Calculated properties

Within DFT (PBEsol), YZrSb (I4/mmm) is found to have a full-QHA αV/3 at 300 K (PBEsol) of 9.1 10⁻⁶/K and an absolute ratio of negative- to positive-Grüneisen mode contributions to thermal expansion at 300 K (PBEsol) of 13 %.
Al₅CuMo₂ (P4̄m2, No. 115) was studied in DFT (PBEsol), where its full-QHA αV/3 at 300 K (PBEsol) equals 9.3 10⁻⁶/K and its fraction of the positive thermal expansion canceled by negative-Grüneisen modes at 300 K (PBEsol) equals 0.0 %.
Within DFT (PBEsol), B₈Co₂LiLu (Amm2, No. 38) is found to have a full-QHA αV/3 at 300 K (PBEsol) of 6.9 10⁻⁶/K and a fraction of the positive thermal expansion canceled by negative-Grüneisen modes at 300 K (PBEsol) of 0.0 %.
Within DFT (PBEsol), AlGaSb₂ (P4̄m2, No. 115) is found to have a full-QHA αV/3 at 300 K (PBEsol) of 5.6 10⁻⁶/K and a fraction of the positive thermal expansion canceled by negative-Grüneisen modes at 300 K (PBEsol) of 26 %.
Within DFT (PBEsol), BaBiLi (Pnma, No. 62) is found to have a full-QHA αV/3 at 300 K (PBEsol) of 24.1 10⁻⁶/K, a fraction of the positive thermal expansion canceled by negative-Grüneisen modes at 300 K (PBEsol) of 0.0 % and an adiabatic temperature rise per unit pressure at 300 K (PBEsol) of 15.3 K/GPa.
CaNbN2 (R-3m) was studied in PBEsol, fully quasi-harmonic, where its full-QHA αV/3 at 300 K (PBEsol) equals 11.4 10⁻⁶/K.
Within PBEsol, fully quasi-harmonic, InMg₂Pd₂ (P4/mbm, No. 127) is found to have a full-QHA αV/3 at 300 K (PBEsol) of 21.0 10⁻⁶/K.
Ga₄Ni₃Si₃ (Im3̄m, No. 229) was studied in DFT (PBEsol), where its full-QHA αV/3 at 300 K (PBEsol) equals 15.0 10⁻⁶/K and its fraction of the positive thermal expansion canceled by negative-Grüneisen modes at 300 K (PBEsol) equals 0.0 %.
InPb₂Yb₂ (Cmmm, No. 65) was studied in DFT (PBEsol), where its full-QHA αV/3 at 300 K (PBEsol) equals 25.1 10⁻⁶/K, its fraction of the positive thermal expansion canceled by negative-Grüneisen modes at 300 K (PBEsol) equals 0.0 % and its squared average CLTE at 300 K multiplied by the bulk modulus at 0 K (DFT-PBEsol) equals 21.5 J/(m³ K²).
Within PBEsol, fully quasi-harmonic, AlO₄PmSr (I4mm, No. 107) is found to have a full-QHA αV/3 at 300 K (PBEsol) of 12.7 10⁻⁶/K.
Ag₂Si₂Tb (I4/mmm, No. 139) was studied in DFT (PBEsol), where its full-QHA αV/3 at 300 K (PBEsol) equals 13.7 10⁻⁶/K.
Cu₂GaLiZn₂ (P3̄m1, No. 164) was studied in DFT (PBEsol), where its full-QHA αV/3 at 300 K (PBEsol) equals 25.6 10⁻⁶/K and its absolute ratio of negative- to positive-Grüneisen mode contributions to thermal expansion at 300 K (PBEsol) equals 0.0 %.